## Cu₂CdSiSe₂Te₂ (space group No. 42)
PET-MAD-S 1.6+D3(BJ) (machine-learned potential) results
bulk modulus: 59 GPa

## RhCo3Zn4 (space group P4/mmm)
DFT-PBEsol results
bulk modulus: 184 GPa